DFT results

AuV [P4/nmm]; MACE-MPA-0 (machine-learned potential); lowest optical-branch frequency at the BZ center (negative for an imaginary mode): 80.49 cm⁻¹
NiCaC2 [Amm2]; HSE03; volume per atom: 12.5 Å^3/atom
InZnRh2 [P4/mmm], -1% biaxial strain parallel to (110); DFT (PBEsol); volume per atom: 14.5 Å^3/atom
AgSb2 [P-3m1]; hybrid DFT (HSE06); DOS within ~0.2 eV of EF: 0.385 states/eV per atom
La4SeS3At4 [Cm]; r²SCAN+D3(BJ); conduction-band effective mass: 1.40 m_0
Ag3SO4F [P-43m], -3% uniaxial strain along [110], other dimensions held; PBEsol+D3; calculated direct gap Eg,dir: 1.666 eV
ZnAu3 [P4/mmm]; DFT (LDA); lowest optical-branch frequency at the BZ center (negative for an imaginary mode): 79.74 cm⁻¹
Mn2GaC MAX phase [P63/mmc]; DFT (r2SCAN) (remark: without LO-TO splitting); highest-frequency Γ mode without LO–TO splitting: 604 cm⁻¹
MgY2B6 [P6/mmm]; DFT (r2SCAN); electron-phonon resistivity at 300 K: 34.8 micro-ohm cm
Pb5MgSSe5 [P2/m], +3% biaxial strain parallel to (001); DFT (PBEsol) (remark: doubtful: the gap is so narrow that the bands may be crossed or inverted); calculated direct gap Eg,dir: 0.250 eV
GaSc3 [Pm-3m]; DFT (PBEsol) (remark: doubtful: two programs disagree under PBEsol); electron-phonon coupling parameter: 0.800
LuGeS [P4/nmm]; HISS; calculated band gap: 0.00 eV